Calculated properties

crystal	space group	system	method	result
KAuO2 (potassium aurate(III))	Pmna, orthorhombic	-	DFT-HSE06	computed direct band gap 2.78 eV
As1 Mn1 Te1 Y1	Pmmn, orthorhombic	-	DFT-HSE06	computed direct band gap 0.75 eV; computed energy gap including spin-orbit interaction 0.62 eV
In2 Mg4 O8	P2_1/c, monoclinic	-	DFT-r2SCAN	computed direct band gap 2.50 eV
As1 Be1 Ga1 Te1	R3m, rhombohedral	nonmagnetic calculation	DFT-HSE06	computed direct band gap 1.75 eV; D_calc 5.09 g/cm³
B3 Ca5 F1 O9	Cm, monoclinic	-	DFT-HSE06	computed direct band gap 6.04 eV
Ba8 In6 O17	C2/m, monoclinic	-	DFT-HSE06	computed direct band gap 1.67 eV
Ag3 N1 O3 Se1	R3c, rhombohedral	-	DFT-HSE06	computed direct band gap 2.23 eV; D_calc 6.14 g/cm³; formation energy with respect to competing phases 334 meV atom⁻¹
NiNb2N4	P4122	-	DFT-r2SCAN	computed direct band gap 0.62 eV
Al1 Ga1 In1 Mn1 O6	Pna2_1, orthorhombic	-	DFT-HSE06	computed direct band gap 3.16 eV
Cr1 F7 Mo1	P-1, triclinic	-	HSE06+D3	computed direct band gap 2.24 eV; D_calc 3.86 g/cm³
Fe2OCl4	Pnnm	-	r2SCAN+U+rVV10	computed direct band gap 2.27 eV
ordered Rb0.5Li0.5NO3	P-42_1m, tetragonal	-	DFT-HSE06	computed direct band gap 5.43 eV